DFT results

Within r²SCAN, P2TaV in #164 (constrained to the VWP2 lattice) (remark: doubtful) is found to have an avg. Fermi velocity vF of 2.883 10⁵ m/s and a ħω_p,c of 3.264 eV.

Nb3Rh in #225 was studied in vdW-DF3-opt1 (remark: doubtful), where its avg. Fermi velocity vF equals 3.460 10⁵ m/s.